BeZnGe₂As₄ in I4̄, #82, uniaxial [110] strain of -0.5% / WC / calculated energy band gap: 0.49 eV